First-principles data

1. CsSiNH4F14 (P1, #1): r2SCAN volume 14 Å³ per atom
2. NiSb3O6 (P42, #77): r²SCAN+U+rVV10 density 5.56 g/cm³, energy above competing phases 89 meV/atom
3. CuAg2O2 (Immm, #71): r²SCAN+U bulk modulus 101 GPa
4. pyrochlore Os2Hg2O7: r2SCAN volume 12 Å³ per atom